{"compound": "Li3Lu3Te2O12", "space_group": "P1", "method": "HSE06 hybrid DFT", "calculated band gap Eg [eV]": 5.57}